Computed values

Mg segregated to the (21-31) twin boundary in hexagonal close-packed Ru (with 1.07 solute atoms per square nanometre) was studied in DFT-PBEsol (remark: the same calculation in r2SCAN missed its lab check), where its segregation energy at the most stable site, relative to the most stable site in bulk Ru (negative = bound) equals -0.87 eV.

H diffusion along the coincidence interface of Ru(0001) with Ta-terminated WC-type TaN(0001) (16:13 surface unit cells, twist angle 13.9°, in-plane strain in TaN of 2.2% and 2.2%) was studied in DFT-r2SCAN (remark: this method missed its lab check; an idealized interface), where its E_seg relative to the most stable bulk Ru site (negative = bound) equals -0.56 eV.

Within DFT-PBEsol, phosphorus diffusion along the CSL heterointerface of Ru(0001) and N-terminated TiN(111) (16:13 surface unit cells, twist angle 13.9°, in-plane strain in TiN of 0.3% and 0.3%) (remark: the same calculation in r2SCAN missed its lab check; an idealized interface) is found to have an E_seg relative to the most stable bulk Ru site (negative = bound) of -0.51 eV.